DFT-PBEsol run on molybdenum phosphide (MoP) [P3m1], tungsten substitutional on molybdenum, biaxial ε_∥ = +1.2% on (0001), doping level 1/18 finished: D(E) averaged from about 0.4 eV below to about 0.4 eV above E_F = 0.405 states/eV per atom
DFT (LDA) run on Co2Cu [P-3m1], Zn substituting for Co, 1 in 18 finished: D(E) averaged from about 0.4 eV below to about 0.4 eV above E_F = 0.971 states/eV per atom, spin polarization near the Fermi level = -47.91 %, total magnetic moment per cell = 24.75 μB, highest spin magnetic moment among all atomic sites = 1.472 μB
DFT (r2SCAN) run on Li2AuAlAs2 [R3m], neutral gold on the aluminum site, supercell size: 24 atoms finished: D(E) averaged from about 0.4 eV below to about 0.4 eV above E_F = 0.172 states/eV per atom
DFT-PBE run on Cu4BiAsP2S4 [Pm] finished: D(E) averaged from about 0.4 eV below to about 0.4 eV above E_F = 0.120 states/eV per atom
DFT (LDA) run on TaWS3Se [P3m1], neutral selenium vacancy, supercell size: 24 atoms (remark: doubtful) finished: D(E) averaged from about 0.4 eV below to about 0.4 eV above E_F = 0.408 states/eV per atom
DFT (LDA) run on Ti2ZrSSe5 [P3m1], bismuth substitutional on selenium (site 3 of 5), with 20% bismuth finished: D(E) averaged from about 0.4 eV below to about 0.4 eV above E_F = 0.387 states/eV per atom
DFT (r2SCAN) run on AgCu2Sn [Cmcm] finished: D(E) averaged from about 0.4 eV below to about 0.4 eV above E_F = 0.266 states/eV per atom
r²SCAN+D3(BJ) run on Ti3S5Se [P3m1], bromine substitutional on sulfur (site 2 of 5), substitution level 1/20 finished: D(E) averaged from about 0.4 eV below to about 0.4 eV above E_F = 0.221 states/eV per atom
SCAN run on TiMo3N4 [P-6m2] finished: D(E) averaged from about 0.4 eV below to about 0.4 eV above E_F = 0.419 states/eV per atom
DFT-PBEsol run on TiMoPd2Si4 [P4/mmm], neutral H interstitial, 32-atom cell finished: D(E) averaged from about 0.4 eV below to about 0.4 eV above E_F = 0.466 states/eV per atom
DFT-PBE run on AlB2-type magnesium diboride [P6/mmm], gallium substitutional on magnesium, substitution level 1/8 finished: D(E) averaged from about 0.4 eV below to about 0.4 eV above E_F = 0.215 states/eV per atom
DFT-PBEsol run on ZrSb [P213], (001) surface, 5.6 Å film finished: D(E) averaged from about 0.4 eV below to about 0.4 eV above E_F = 0.553 states/eV per atom
PBE+D3(BJ) run on Hf2S2SeTe [Pm], tantalum substitutional on hafnium (next to 5 S and 1 Se), substitution level 1/8 finished: D(E) averaged from about 0.4 eV below to about 0.4 eV above E_F = 0.444 states/eV per atom
PBE+D3(BJ) run on 2H-silver, biaxially strained by -0.75% in the (0001) plane finished: D(E) averaged from about 0.4 eV below to about 0.4 eV above E_F = 0.280 states/eV per atom
DFT (r2SCAN) run on 3R-niobium disulfide, antimony substitutional on niobium, with 25% antimony finished: D(E) averaged from about 0.4 eV below to about 0.4 eV above E_F = 0.390 states/eV per atom
DFT-PBE run on lutetium nickel borocarbide (LuNi2B2C) [I4/mmm] (remark: doubtful) finished: D(E) averaged from about 0.4 eV below to about 0.4 eV above E_F = 0.408 states/eV per atom